{"compound": "wurtzite GaN", "system": "Au interstitial defect (Auᵢ), charge +2, spin 1/2, about Cs symmetry, nucleus: Ga with 4 N at 1.89 to 1.93 Å, 1.89 Å from the atom with the most spin, mean of 2 alike", "method": "DD-PBE0 on HSE06 geometries", "remark": "the isotropic part lacks core polarization", "isotropic ⁶⁹Ga hyperfine coupling a [MHz]": -74.0, "axial ⁶⁹Ga hyperfine coupling b (A∥ = a + 2b) [MHz]": 0.96}